{"compound": "thermal atomic layer deposition of tungsten on tungsten (110) by alternating exposures to first W((CH₃)₃CN)2(N(CH₃)₂)2 and then N₂H₄", "system": "doses: 10 Pa for 2 s then 100 Pa for 10 s, with 5 s purges", "method": "a mean-field microkinetic model on rev-vdW-DF2 (worse than guessing on published processes)", "remark": "this model missed its lab check; the model has no sink for the precursor's carbon, so any that stays limits growth; saturation is unsure, as dense layers rebuild the surface; no growth of W, with solid WC favoured; that may be false, as this functional puts deposition too far uphill", "net W GPC at 300 °C [atoms/nm²]": 0.00, "net W GPC at 400 °C [atoms/nm²]": 0.0098}